First-principles data

In$_{2}$SeTe (#160) by MACE-MPA-0+D3(BJ) (machine-learned potential) => Voigt–Reuss–Hill shear modulus 12.59 GPa, Young's modulus E in the Hill approximation 31.77 GPa, elastic constant C$_{11}$ 51.28 GPa, elastic constant C$_{12}$ 18.26 GPa, elastic constant C$_{13}$ 11.27 GPa, elastic constant C$_{33}$ 27.76 GPa